HSE06 run on HfTiO (P2/m), 1 + 1 superlattice finished: computed bandgap = 0.00 eV
r2SCAN-L run on Au-Cu-Pd-In compound Au₆CuPdIn₂ (#156), (1,1) superlattice finished: computed bandgap = 0.00 eV
LDA run on TiSeS (R3m), 2 + 2 superlattice finished: computed bandgap = 0.00 eV
optPBE-vdW run on CoVSe₃ (cobalt vanadium selenide) (#11) finished: computed bandgap = 0.00 eV